DFT results

[RPBE//r2SCAN+rVV10] six-coordinated surface site of ScF3(100), reaction ScBr* + F* + SiBr4(g) → ScBr2* + SiFBr3(g) at a top Sc atom (originally bonded to 6 F), in-plane supercell area: 1.62 nm2 (remark: not checked against measurements): ΔE_uptake of the ligand = 0.19 eV
[r2SCAN+rVV10] amorphous SiOCN with 11% H (modelled as Si40O40N18C10H14), reaction Si-N + H2S → Si-SH + H-N of one molecule with one Si-N bond, at one 1.74 Å bond picked as typical, with the attacked Si bonded to 3 O and 1 N, and the leaving N to 1 H and 2 Si at angles of 107° and 139° to the bond (remark: this method missed its lab check on reaction energies; the glass is a bond-switching model; the attacked bond doesn't fully break): ΔEr with respect to the isolated gas molecule and the empty glass host (exothermic if < 0) = 1.43 eV
[HSE06] α-Al2O3 in R-3c, no. 167, La substituting for Al complexed with a vacant O site (La_{Al}–Va_{O}), charge +1, spin 1/2, about C1 symmetry, nucleus: O with 4 Al at 1.81 to 1.98 Å, 1.81 Å from the atom with the most spin: isotropic hyperfine interaction with the oxygen-17 nucleus = -19.0 MHz, uniaxial hyperfine constant b of the oxygen-17 nucleus (A∥ = a + 2b) = -3.44 MHz, ¹⁷O NQCC = 2.43 MHz, ηQ = 0.61, Voronoi spin population of the atom = 0.025 electrons, net s-electron spin within the atom's projector augmented-wave sphere = 0.002 electrons
[r2SCAN molecular dynamics] SiC in P63mc, recoiling C atom, 4H polytype, on one of the polytype's inequivalent sites, bonded to 4 Si, 192-atom cell at 0 K, kicked along [0.45 0.55 -1 0.12], 26° from pointing at a bonded neighbour, on a line that passes 0.8 Å from the C atom 3.0 Å ahead, one trajectory after a recoil of 51.4 eV: recoil atom kinetic energy after 271.04 fs = 0.23 eV
[harmonic transition-state theory on rev-vdW-DF2] the reaction SiCl2N(CH3)2* → N(CH3)2* + SiCl2* on Si-terminated Mo5Si3(110) (remark: this method missed its lab check on barriers): log10 of the forward rate constant in s⁻¹ at 200 °C = 7.8, log10 of the forward rate constant in s⁻¹ at 300 °C = 8.9, log10 of the forward rate constant in s⁻¹ at 400 °C = 9.7, log10 of the reverse reaction rate per site in s⁻¹ at unit coverages and 300 °C = 3.3
[r2SCAN-D4/SMD//B3LYP-D4] the aqueous reaction HCl + Ga(OH)2(NHGaF(OH)(H2O))(H2O) → Ga(OH)2(NH2)(H2O) + GaFCl(OH)(H2O), undissociated molecules at 1 mol/L in pure water, no explicit solvent (remark: checked against only a few measurements): ΔG_rxn at 25 °C = -63.0 kJ mol⁻¹
[PW6B95-D3(BJ)//ωB97X-D3(BJ)] the product complex of the gas-phase ligand exchange Ti(CH3)Cl3 + Al(C2H5)3 → Ti(C2H5)(CH3)Cl2 + Al(C2H5)2Cl, singlet (remark: not checked against measurements): enthalpy minus the summed enthalpies of the isolated reactants, all at 298 K = -97.5 kJ mol⁻¹
[PBEsol on r2SCAN geometries] Al_Ti in a-TiSi, site average (remark: not checked against measurements; a learned potential made the glass; only 2 sites gave a value; sites were chosen for an easy hop of the host's atom): vacancy-mechanism activation energy referenced to Ti self-diffusion, ΔEm − Eb with Eb positive for attraction = -0.51 eV
[HSE06 ΔSCF on r2SCAN+rVV10 geometries] (0001) face of low quartz (α-SiO2), terminated by geminal silanols at 9.7 per nm², C atom (in C6H20AlN3; bonded to 3 H and N; C-N 1.45 Å) of reacted Al(NMe2)3 (turned into C6H20AlN3 (with H2 from the slab, on O)), surface coverage 0.70 nm⁻² (remark: not checked against measurements; other products may be lower): C 1s core-level shift (CLS) with respect to carbon bonded to 3 H and one N in the free tris(dimethylamido)aluminium molecule = 0.15 eV
[rev-vdW-DF2//r2SCAN+rVV10] rearranged surface-fluorinated m-HfO2(-111) slab bearing F, with HF adsorbed at an areal density of 3.1 nm⁻², removal of one surface atom as H2O(g), in-plane supercell area: 1.31 nm2 (remark: not checked against measurements; a rebuilt layer, which a real surface needn't reach; an upper bound): ΔE_rem (minimum over sites found, any ligands supplied by the surface) = 1.20 eV
[HSE06] AlN, Ga substituting for Al complexed with interstitial H (Ga_{Al}–H_{i}), charge 0, spin 1/2, about Cs symmetry, nucleus: Al with 4 N at 1.88 to 1.90 Å, 3.97 Å from the atom with the most spin, mean of 2 alike (remark: this charge is never the stable one; the isotropic part lacks core polarization): ²⁷Al principal hyperfine constant Aii (smallest in magnitude) = 21.5 MHz, principal ²⁷Al hyperfine coupling of second-largest magnitude = 21.6 MHz, largest-magnitude principal value of the ²⁷Al hyperfine tensor = 29.5 MHz
[rev-vdW-DF2] the reaction ZrI4(g) + 4/3 Si3H8(g) → ZrSi2(s) + 2 SiI2(g) + 16/3 H2(g) (remark: this method missed its lab check, putting depositions too far uphill): reaction energy without zero-point or thermal corrections = 2.25 eV, reaction free energy at 200 °C with each gas at 1 bar = -0.67 eV, reaction free energy at 300 °C with each gas at 1 bar = -1.21 eV, reaction free energy at 400 °C with each gas at 1 bar = -1.76 eV
[r2SCAN-D4/SMD//B3LYP-D4] Si-H bond cleavage in SiH(SiH3)F-H (Si cluster model) by aqueous F⁻, microsolvated by 3 extra waters, 1 mol/L etchant, associative route (remark: this method missed its lab check): maximum Gibbs energy rise from the reactants or any minimum to a later transition state at 25 °C = 70.0 kJ mol⁻¹, log10 of the pseudo-first-order Eyring rate constant per bond in s⁻¹ at 25 °C and 1 mol/L etchant = 0.5
[r2SCAN on HSE06 geometries] m-ZrO2, Cl substituting for O complexed with Ga substituting for Zr (Cl_{O}–Ga_{Zr}), charge +1, spin 1/2, on the O site with 3 Zr at a mean 2.09 Å, about C1 symmetry, nucleus: O with 3 Zr at 2.10 to 2.18 Å and 1 O at 2.26 Å, 2.26 Å from the atom with the most spin (remark: this charge is never the stable one): ¹⁷O NQCC = -4.69 MHz, Voronoi spin population of the atom = 0.317 electrons
[r2SCAN] diffusion of sulfur along the Σ3 (111)[1-10] symmetrical tilt grain boundary in face-centered cubic rhodium (remark: this method missed its lab check): energy of substitutional S above the most favourable S configuration there = 0.00 eV, energy of the S_Rh–V_Rh pair relative to the most stable S state there = 0.92 eV, energy of the S interstitial/interstitialcy relative to the lowest-energy S configuration there = 0.93 eV
[HSE06] A-type La2O3, Y substituting for La complexed with Y substituting for La (Y_{La}–Y_{La}), charge +1, spin 1/2, about Cs symmetry, nucleus: La with 7 O at 2.37 to 2.71 Å, 4.34 Å from the atom with the most spin (remark: the isotropic part lacks core polarization): ¹³⁹La isotropic hyperfine coupling constant = 8.14 MHz, lanthanum-139 axial hyperfine parameter b (with A∥ = a + 2b) = 5.26 MHz
[HSE06] rutile TiO2 in P42/mnm, no. 136, interstitial H (H_{i}), spin-polarized, total moment 0 μB at charge state +1 and 1 μB at charge state 0 (remark: depends on the cell's size; from an extrapolated curve; such barriers missed their lab check, and real ones can be far lower): classical electron capture barrier at charge +1 from the configuration coordinate diagram = 0.12 eV, Marcus barrier for electron capture in charge state +1 = 0.13 eV
[rev-vdW-DF2] SiH2Cl on Ni/Si-terminated NiSi(111) with 2.6 preadsorbed PF3 per nm², periodic surface cell of 1.16 square nanometres: Bader charge on the adsorbate (net) = -0.04 e, change in surface work function after adsorption = -0.07 eV, highest harmonic wavenumber of the adsorbate = 2181 cm-1
[HSE06 on r2SCAN geometries] amorphous In-Ga mixed oxide with a molar In-to-Ga ratio of 1:2, O atom (bonded to 3 Ga; 2.69 Å from the defect) at an O vacancy holding one H (charge +1; as H on metal; the missing O was bonded to 2 Ga; nearest metals Ga at 1.8 Å, Ga at 2.0 Å, Ga at 2.7 Å, In at 3.3 Å and In at 3.6 Å) (remark: such values missed their lab check; a learned potential made the glass): ¹⁷O quadrupolar coupling constant C_Q = 6.04 MHz
[rev-vdW-DF2] bare (111)-oriented platinum surface, ordered monolayer of the carboxylic acid C12H24O2 (R-COOH → RCOO* + ½ H2, R = undecyl), grafting density 3.75 molecules/nm², 1 per simulation cell (remark: not checked against measurements): energy of reaction per attached molecule starting from the unfunctionalised substrate and the gas (negative if downhill) = -1.09 eV, reaction energy per unit area relative to the uncoated surface and gas-phase molecules (negative = favorable) = -4.1 eV/nm², work function of the bare surface = 5.99 eV
[HSE06 on r2SCAN geometries] In-Ga-Zn oxide (amorphous, 4:1:1 metal atomic ratio), O atom (bonded to 2 In and 1 Ga; 3.53 Å from the defect) at an O vacancy holding one H (charge -1; as H on metal; the missing O was bonded to 3 In; nearest metals In at 1.4 Å, In at 2.2 Å, In at 2.6 Å, In at 3.6 Å and Ga at 3.8 Å) (remark: such values missed their lab check; a learned potential made the glass; metals trap two of the electrons, and in HSE06 such forms are almost never as stable as charge +1; includes a lasting rearrangement of the glass): ¹⁷O quadrupolar coupling constant C_Q = 4.64 MHz
[HSE06] wurtzite GaN in P63mc, Sc on Ga's site next to interstitial N, net spin 2 μB at charge +1 and 1 μB at charge 0: trap level Et − Ev (+/0) = 1.39 eV, trap depth Ec − Et (+/0) = 1.82 eV
[r2SCAN+rVV10] the (010) surface of β (C2/m) Ga2O3, with water at a chemical potential of -1.0 eV from a free molecule's energy at 0 K, lowest termination found (remark: this method missed its lab check): E_surf = 1.06 J m-2
[PBE0-D3(BJ) on r2SCAN+rVV10 geometries] GeSe2 in non-crystalline form, reaction Ge-Se + HCl → Ge-Cl + H-Se of one molecule with one Ge-Se bond, for one 2.5 Å Ge–Se bond chosen for its low-energy transition state, attacked Ge coordinated by 3 Se, leaving Se by 2 Ge, Ge–Se–Ge angle 93° (remark: not checked against measurements; a learned potential made the glass): insertion energy of the intact molecule from the gas phase to a site beside the bond in the empty glass = -0.44 eV